{"compound": "V2In", "space_group": "Cmcm, #63", "method": "TM", "remark": "doubtful: the cell isn't fully relaxed", "D(E) averaged from about 0.2 eV below to about 0.2 eV above E_F [states/eV per atom]": 0.945}
{"compound": "Ir3Ni2Cu", "space_group": "P3m1", "method": "r2SCAN meta-GGA", "D(E) averaged from about 0.2 eV below to about 0.2 eV above E_F [states/eV per atom]": 1.207}
{"compound": "Mn3Pt4Cu", "space_group": "P4/mmm, #123", "method": "PBEsol+SOC", "remark": "not the ground state", "D(E) averaged from about 0.2 eV below to about 0.2 eV above E_F [states/eV per atom]": 0.766, "largest on-site spin moment [Bohr magnetons]": 3.614, "largest magnitude of the atomic orbital moment μ_L [Bohr magnetons]": 0.044}
{"compound": "Cs2VBr4I2", "space_group": "I4/mmm, #139", "method": "r2SCAN-L", "remark": "doubtful: the cells may be in different spin or electronic states, so their differences needn't come from the stated change", "D(E) averaged from about 0.2 eV below to about 0.2 eV above E_F [states/eV per atom]": 0.620}
{"compound": "Rh5Fe", "space_group": "P4/mmm", "method": "AM05", "remark": "not the ground state", "D(E) averaged from about 0.2 eV below to about 0.2 eV above E_F [states/eV per atom]": 1.280, "DOS spin polarization near E_F [%]": 3.51, "largest on-site spin moment [Bohr magnetons]": 2.460}
{"compound": "Au3GaTe4", "space_group": "I-42m, #121", "method": "DFT (PBEsol)", "D(E) averaged from about 0.2 eV below to about 0.2 eV above E_F [states/eV per atom]": 0.530, "G_H [GPa]": 11.48, "aggregate Young's modulus Y (VRH) [GPa]": 32.41, "C11 [GPa]": 67.20, "C12 [GPa]": 57.62, "C13 [GPa]": 56.24}
{"compound": "V3Mn4Ge", "space_group": "R-3m", "method": "DFT (PBEsol)", "D(E) averaged from about 0.2 eV below to about 0.2 eV above E_F [states/eV per atom]": 0.538, "DOS spin polarization near E_F [%]": -58.18, "largest on-site spin moment [Bohr magnetons]": 0.586}
{"compound": "Ti2Co4IrPt", "space_group": "P4/mmm, #123", "method": "DFT-LDA", "D(E) averaged from about 0.2 eV below to about 0.2 eV above E_F [states/eV per atom]": 1.079}
{"compound": "Mg4Pt2GaSn", "space_group": "P-6m2, #187", "method": "SCAN", "D(E) averaged from about 0.2 eV below to about 0.2 eV above E_F [states/eV per atom]": 0.173}
{"compound": "Sn2NbSe5S", "space_group": "Cm, #8", "method": "MS-PBEl", "D(E) averaged from about 0.2 eV below to about 0.2 eV above E_F [states/eV per atom]": 0.207}
{"compound": "Co2Se3", "space_group": "P2_1/m, #11", "system": "uniaxially strained by +0.5% along [001]", "method": "vdW-DF2", "D(E) averaged from about 0.2 eV below to about 0.2 eV above E_F [states/eV per atom]": 0.534}
{"compound": "Ti2SiBiTe2", "space_group": "P-4m2", "method": "r2SCAN+D3(BJ)", "D(E) averaged from about 0.2 eV below to about 0.2 eV above E_F [states/eV per atom]": 0.441, "G_H [GPa]": 45.05, "aggregate Young's modulus Y (VRH) [GPa]": 115.8, "C11 [GPa]": 136.2, "C12 [GPa]": 82.79, "C13 [GPa]": 50.11}
{"compound": "La3Li2Sn2", "space_group": "Immm", "system": "+2.4% biaxial strain in the (001) plane", "method": "DFT (PBEsol)", "D(E) averaged from about 0.2 eV below to about 0.2 eV above E_F [states/eV per atom]": 0.994, "strain-induced change in total energy [meV per atom]": 6.248, "mean in-plane stress σ_∥ (positive = tensile) [GPa]": 1.587}
{"compound": "In2AsP", "space_group": "P4/mmm, #123", "method": "HSE06 hybrid DFT", "D(E) averaged from about 0.2 eV below to about 0.2 eV above E_F [states/eV per atom]": 0.427}
{"compound": "SnWSSe3", "space_group": "Pm, #6", "method": "DFT-LDA", "D(E) averaged from about 0.2 eV below to about 0.2 eV above E_F [states/eV per atom]": 0.266}
{"compound": "Fe6Co2MnNi", "space_group": "P4mm, #99", "method": "WC", "D(E) averaged from about 0.2 eV below to about 0.2 eV above E_F [states/eV per atom]": 1.033, "DOS spin polarization near E_F [%]": -19.67, "largest on-site spin moment [Bohr magnetons]": 2.714}